Simulation summary

A surface Zn atom (bonded to 3 F and O, and to Cl of the adsorbate; 1.3 Å below the adsorbate-free surface's top heavy atom) beside reacted AlMe2Cl (split into C2H6Al (on F, O and Zn) and Cl (on Zn)) on fluorinated wurtzite ZnO(10-10), with 11.9 F per nm² (coverage 0.75 per nm²) was studied in r2SCAN+rVV10 (remark: the surface is metastable, as it has a lower form; other products may be lower), where its shortest Zn–F bond length equals 1.94 angstrom, its longest Zn–F bond length equals 2.10 angstrom, its bond distance R(Zn–O) equals 2.03 angstrom and its distance from surface Zn to the bonded Cl atom of the adsorbate equals 2.29 angstrom.